Simulation summary

GGA-PBE run on monoclinic Pb₂Sn₄S₃Se₃ [Pm] finished: enthalpy of formation = -0.46 eV atom⁻¹
HSE06@PBE run on GaN, (001) film, about 8 Å thick, with Al for the outermost Ga finished: calculated direct gap E_g,dir = 3.679 eV
r²SCAN run on triclinic Sr₃CaPd₄In₂ [P1] finished: density = 6.331 g/cm3, average nearest-neighbor distance ⟨d_NN⟩ = 2.920 Å, unit-cell parameter a = 5.977 Å, unit cell dimension b = 5.986 Å, cell parameter along the c axis = 8.322 Å, average distance between Sr and its 15 nearest neighbours = 3.526 Å
GGA-PBE run on trigonal NbSiC₂ [P3m1] finished: unit-cell parameter a = 3.223 Å, cell parameter along the c axis = 16.48 Å
RPBE run on Cs2CdHgCl6 [Fm-3m] (remark: doubtful: the cell and its end members may not have kept one structure) finished: mixing energy relative to CsCdCl₃ and CsHgCl₃ in the Pm-3m structure = 2.383 meV atom⁻¹
GGA-PBE run on TaC [P3m1], neutral C vacancy (site 1 of 5), 30-atom cell finished: average displacement of first-nearest-neighbor atoms away from the defect site = -0.117 Å, max. displacement of host atoms = 0.169 Å
GGA-PBE run on Sc3In2AlN6 [P4mm], neutral In vacancy (site 2 of 2), 48-atom cell (remark: doubtful: the moment doesn't fit the electron count, so bands are partly filled on this k-mesh) finished: total spin magnetic moment of the cell = 1.11 Bohr magnetons, largest local spin magnetic moment μ_spin = 0.111 Bohr magnetons
GGA-PBEsol run on SiSn [F-43m] finished: cell volume per atom = 26.9 Å3/atom
LDA run on monoclinic ZnS [Cm], neutral point defect Sᵢ, 30-site supercell finished: calculated widest band gap in the vicinity of the Fermi level = 1.353 eV, calculated electronic gap between occupied and empty levels = 1.353 eV [lab value: undoped ZnS (phase not stated): band gap 3.54 eV (bulk)]
PET-OMAD-S+D3(BJ) (machine-learned potential) run on monoclinic ScBiSb₂Te₆ [Cm] finished: wavenumber of the lowest-lying optical phonon at the Brillouin zone centre (negative if imaginary) = 39.50 cm^-1
r²SCAN run on monoclinic Cd₂Zn₂S₃Se [Pm], neutral point defect Seᵢ, 32-site supercell finished: max. displacement of host atoms = 1.096 Å
SevenNet-l3i5 (machine-learned potential) run on trigonal Li₂HfF₆ [P-31m], (11-20) surface, d_slab = 10.1 Å finished: E_surf = 0.84 J/m2
PBE+D3(BJ) run on beta-Si₃N₄, point defect Sb(Si), 1/12 substitution (remark: doubtful) finished: total spin magnetic moment of the cell = 0.333 Bohr magnetons, largest local spin magnetic moment μ_spin = 0.052 Bohr magnetons
GGA-PBE run on Y4Sc2InGaN8 [Cm] (remark: doubtful: it includes the strain energy of another functional's geometry) finished: mixing energy relative to Y₂ScInN₄ and Y₂ScGaN₄ in the C2/m structure = 2.937 meV atom⁻¹
GGA-PBEsol run on hexagonal ZrTi₂ [P6/mmm], point defect Y(Zr), Y doping level: 8.33% finished: density of electronic states g(E) within roughly 0.4 eV on either side of the Fermi level = 1.133 states/eV per atom
GGA-PBE run on rock-salt NbC [Fm-3m] finished: density of electronic states g(E) within roughly 0.4 eV on either side of the Fermi level = 0.364 states/eV per atom